- RuCl4 adsorbed on Al-terminated RuAl(100) precovered with 4.7 C2H5 per nm², 1.07 nm² cell: rev-vdW-DF2 (remark: the layer rearranges into a higher form than its reference, and a lower one may exist) shortest Ru-Al distance (adsorbate Ru, surface Al) 2.74 Å, shortest Cl-Al distance (adsorbate Cl, surface Al) 2.24 Å, maximum Ru-Cl bond length within the adsorbate 2.38 Å